| formula | case | functional | remark | ΔE vs. wurtzite film [meV per formula unit] |
|---|---|---|---|---|
| layered hexagonal GaN alloyed with Mg and Si (16.7% and 16.7% of the cation sublattice, respectively), flat layers imposed | clamped to the wurtzite phase's (0001) plane at -2% biaxial strain, one quasi-random Ga32Mg8Si8N48 cell | r2SCAN | not checked against measurements | 605.1 |
| layered hexagonal GaN alloyed with Mg and Zr (16.7% and 16.7% of the cation sublattice, respectively), flat layers imposed | clamped to the wurtzite phase's (0001) plane at +2% biaxial strain, one quasi-random Ga32Mg8Zr8N48 cell | HSE06 on r2SCAN+rVV10 geometries | not checked against measurements | 245.9 |